Simulation summary

crystal & symmetry & system & theory & remark & result \\
\hline
bixbyite In2O3 & Ia-3 & P on In's site, on the 24d site with 6 O neighbours at a mean 2.19 Å & HSE06 & a further charge may be stable & most positive stable charge state 2 e; q$_{min}$ (lowest stable charge state) 0.00 e \\
amorphous Al2O3 with 7.2 OH per nm² & - & reaction O-H* + Hf(NMe2)4 → O-Hf(NMe2)3* + HNMe2 (Hf(NMe2)4 = tetrakis(dimethylamido)hafnium) at a full inhibitor layer of ethanol (bound by EtOH + OH* → C2H5O* + H2O; 5.4 per nm²), 1.11 nm² cell, gas at 10 Pa & transition-state theory on optB88-vdW//r2SCAN+rVV10 & not checked against measurements; a surface atom is drawn up, over an unknown barrier; from a constrained structure, not a true saddle; one patch of a glass that a learned potential made; the slab has a lower form; the top may be a constrained point on the way into the layer; with estimated vibrations & log10 of the rate constant from the adsorbed state in s⁻¹ at 250 °C -3.1 \\
amorphous InGaZnO4 & - & Zn atom (bonded to 4 O; 2.42 Å from the defect) at interstitial H (charge +1; as a hydroxyl; nearest metals Zn at 2.4 Å, Ga at 2.5 Å, In at 2.8 Å, In at 2.9 Å and Zn at 2.9 Å) & r²SCAN & such values missed their lab check; a learned potential made the glass; includes a lasting rearrangement of the glass & ⁶⁷Zn quadrupole coupling C_Q (eQV_zz/h) 18.7 MHz; asymmetry η$_Q$ of the quadrupole coupling tensor 0.41 \\
a-GaZnO (Ga:Zn = 2:1) & - & Zn atom (bonded to 5 O; 2.41 Å from the defect) at interstitial H (charge -1; as a hydroxyl; nearest metals Zn at 2.4 Å, Zn at 2.5 Å, Zn at 2.6 Å, Zn at 2.8 Å and Ga at 2.8 Å) & LAK on r2SCAN geometries & such values missed their lab check; a learned potential made the glass; metals trap two of the electrons, and in HSE06 such forms are almost never as stable as charge +1; includes a lasting rearrangement of the glass & ⁶⁷Zn quadrupole coupling C_Q (eQV_zz/h) 19.0 MHz \\
the reaction AlCl* + H* → Al* + HCl* on Al/Ir-terminated IrAl(110) & - & - & r2SCAN+rVV10//rev-vdW-DF2 & the same calculation in rev-vdW-DF2 missed its lab check; the top lies below the separated reactants or products & activation energy relative to the separately adsorbed reactants 2.66 eV \\
cation-deficient wurtzite AlN with 2.08% of cation sites vacant to compensate Hf on 6.25% of cation sites & - & (0001)-oriented film at +2% biaxial strain, single Al$_{44}$Hf$_3$N$_{48}$ special quasirandom structure & PBEsol & not checked against measurements & a-axis lattice parameter 3.210 Å; unit-cell parameter c 4.922 Å \\
the 180° domain wall on (010) in polar orthorhombic (Pca21) HfO2 & - & with the tetragonal pattern reversed and the polar layers shifted by half a cell, at -2% biaxial strain across the polar axis & PBEsol & not checked against measurements & polarization jump across the domain wall, O kept within its cation tetrahedron 120.9 μC/cm2 \\
(101) face of alpha-cristobalite SiO$_2$ carrying 4.9 hydroxyls per square nanometre as single silanols & - & surface O atom (bonded to H and Si, and to Hf of the adsorbate; donating an H bond to O; level with the adsorbate-free surface's top heavy atom) beside the adsorbed product of the step O-HfCl3* + H2S → O-HfCl2(SH)* + HCl (earlier: HfCl4 binds at O-H and loses Cl as HCl), surface coverage 0.61 nm⁻² & r2SCAN ΔSCF on r2SCAN+rVV10 geometries & its lab check passed, but had no case like this; the product may have lower forms & O 1s core ionization energy (relative to the vacuum level of the surface with no adsorbate, calibrated using one experimental peak) 539.45 eV; E$_B$(O 1s) − E$_B$(substrate O 1s) 1.48 eV; initial-state part of BE(O 1s) − BE(substrate O 1s) 1.38 eV; O 1s core-level shift from the substrate line (final-state part only) 0.10 eV \\
reaction Ta(Cp)* → Ta(cyclo[CCHCHCHCH])* + H* on N-terminated ε-TaN(10-11) & - & - & RPBE//rev-vdW-DF2 & - & transition-state energy relative to the adsorbed reactant 0.75 eV \\
aqueous conversion of [Si(C9H6NO)(OH)3] (trigonal bipyramidal, singlet, ligand bound by 1 phenolic O and 1 ring N) to [Si(C9H6NO)(OH)3] (tetrahedral, singlet, ligand bound by 1 phenolic O) & - & ligand, in any protonation state: 8-hydroxyquinolinate & ωB97M-V/SMD//B3LYP-D4 with 12 explicit outer waters and a learned potential's vibrations & not checked against measurements; unsure by about 10 kJ/mol & standard ΔG at 25 °C 8.0 kJ mol⁻¹ \\
monoclinic gallia & - & nitrogen at the oxygen position, at the O site with 3 Ga neighbors (average distance 1.87 Å), spin moment 0 μB in the +1 charge state and 1 μB in the 0 charge state & HISS & a lower electronic state was found; one vibration describes it poorly; the host also self-traps holes; from an extrapolated curve; such barriers missed their lab check, and real ones can be far lower & Marcus barrier for hole capture in charge state 0 0.18 eV \\
tetragonal dititanium nitride (Ti$_2$N) & P4$_2$/mnm, No. 136 & aluminum at the nitrogen position & r²SCAN & - & local magnetic moment on Al 0.0 Bohr magnetons; relaxation volume ΔV$_{rel}$ 19.7 Å3; minimum Al-Ti distance 2.32 Å \\
aluminum at the Σ11 [1-10](113) symmetrical tilt grain boundary in body-centered cubic molybdenum & - & GB solute coverage = 1.01 atoms nm⁻² & r²SCAN & this method missed its lab check & segregation energy at the most stable site, relative to the most stable site in bulk Mo (negative = bound) -0.47 eV \\
GaN(0001) with Ga on-top site coverages θ(OH) = 0.75 and θ(H$_2$O) = 0.25 & - & band of the O-H stretch of OH bonded to Ga (3 modes per cell), A$_{cell}$ = 1.0 nm² & r2SCAN+rVV10 & not checked against measurements; the slab has an unscreened polarization field & infrared intensity I$_⊥$ (per cell, field perpendicular to the surface plane) 21 km/mol \\
tetragonal (P42/nmc) Hf0.5Zr0.5O2 with Al on 6.25% of the cation sites and Ta on 6.25% of the cation sites & - & clamped to the polar phase's (001) plane at -2% biaxial strain, in its own lowest orientation, one quasi-random Hf14Zr14Al2Ta2O64 cell & PBEsol & not checked against measurements; the tetragonal cell is distorted, and is tetragonal only on average & shortest cell edge in the pseudocubic setting 4.896 Å; intermediate edge length of the pseudocubic cell 5.138 Å; longest pseudocubic lattice parameter 5.248 Å \\
hexagonal aluminum nitride (AlN) & P6$_3$mc, No. 186 & O on N's site at the I2 stacking fault on (0001), charge state +1 & PBEsol on r2SCAN geometries & not checked against measurements & dopant segregation energy at the site closest to the fault plane, taken from the side of the polar fault with the lower dopant energy, negative values meaning segregation is favored 0.227 eV; minimum segregation energy over sites near the planar fault, for the side of the polar fault on which the defect has the lower energy, negative if bound to the fault 0.028 eV \\
TiN(100) (clean surface) & - & reaction [C2H3O2]* + WF6 → F* + [C2H3O2]WF5* at a full inhibitor layer of acetic acid (bound by AcOH → C2H3O2* + ½ H2; 5.6 per nm²), less one molecule per cell,, 1.78 nm² supercell, gas pressure 10 Pa & transition-state theory on r2SCAN+rVV10 & not checked against measurements; from a constrained structure, not a true saddle; with estimated vibrations & Arrhenius activation energy of the surface reaction starting from the adsorbed state at 400 °C 1.97 eV; log10 of the first-order pre-exponential factor for reaction of the adsorbed species in s⁻¹ at 400 °C 13.3; log10 of the rate constant from the adsorbed state in s⁻¹ at 400 °C -1.5; log10(forward TOF / s⁻¹) at 400 °C, without the back reaction -1.5 \\
Br-covered Al(111) at a coverage of 10.9 Br atoms/nm², starting from the clean surface & - & A = 0.83 nm² per surface cell & r2SCAN+rVV10 & a rebuilt layer, which a real surface needn't reach; from a provisional projection & initial-state average ICOHP of the back bonds to Al left unbroken, for surface Al that gains 1 added Br neighbours -1.93 eV; mean ICOHP of the intact Al–Al back bonds after modification, for surface Al bonded to 1 added Br -2.00 eV \\
amorphous indium gallium zinc oxide with an atomic ratio of In:Ga:Zn = 3:1:1 & - & O atom (bonded to 1 In, 1 Ga and 1 Zn; 2.53 Å from the defect) at an O vacancy (charge +2; the missing O was bonded to 1 In and 2 Ga; nearest metals Ga at 2.0 Å, In at 2.1 Å, Ga at 2.3 Å, Zn at 2.7 Å and In at 3.4 Å) & LAK on r2SCAN geometries & such values missed their lab check; a learned potential made the glass; the sign means little, as η is near 1 & oxygen-17 quadrupolar coupling C_Q -3.41 MHz \\
surface reaction Al(acac)Cl2(ads) → AlCl2(ads) + acac(ads) on NiAl(110) with Al/Ni termination & - & acac: acetylacetonate & rev-vdW-DF2 & this method puts whole depositions too far uphill & surface reaction energy ΔE, each adsorbate in its own cell 0.56 eV \\
amorphous SiBCN with 8% H (modelled as Si28B24N54C8H10) & - & reaction Si-N + NH3 → Si-NH2 + H-N of one molecule with one Si-N bond, at one 1.71 Å bond picked for a low transition state, with the attacked Si bonded to 2 N and 1 C, and the leaving N to 3 Si at angles of 112° and 114° to the bond & PBE0-D3(BJ) on r2SCAN+rVV10 geometries & the glass is a bond-switching model; this glass's gap and easiest reactions may be those of defects; the attacked bond doesn't fully break & computed band gap E$_g$ at Γ for the transition structure 4.05 eV; computed HOMO–LUMO gap of the product cell at Γ 4.08 eV \\
hexagonal silicon carbide (SiC) & P6$_3$mc, No. 186 & polytype 4H, unconfined compression, loading axis [0001] & r²SCAN & past the first instability in r2SCAN & lateral strain ε$_{lat}$ normal to the plane containing the load axis and [2-1-10] at 24% longitudinal compressive strain 6.1 %; lateral strain ε$_{lat}$ normal to the plane containing the load axis and [2-1-10] at 26% longitudinal compressive strain 7.3 %; lateral strain ε$_{lat}$ normal to the plane containing the load axis and [2-1-10] at 28% longitudinal compressive strain 8.8 %; lateral strain ε$_{lat}$ normal to the plane containing the load axis and [2-1-10] at 30% longitudinal compressive strain 10.6 % \\
gas-phase electron-impact dissociative ionization Zr(OH) + e⁻ → OH⁺ + Zr + 2e⁻ & - & - & ωB97M-V//ωB97X-D3(BJ) & not checked against measurements; an atom's spin-orbit lowering may be too small & 0 K thermochemical limit for the reaction 18.16 eV \\
Al/Rh-terminated RhAl(110) with adsorbed CH$_3$CCC(CH$_3$)O & - & - & r2SCAN+rVV10//rev-vdW-DF2 & the same calculation in rev-vdW-DF2 missed its lab check & adsorption energy E$_{ads}$ (negative = bound) -3.04 eV; formation energy relative to CH$_4$(g), H$_2$O(g) and H$_2$(g) 5.26 eV \\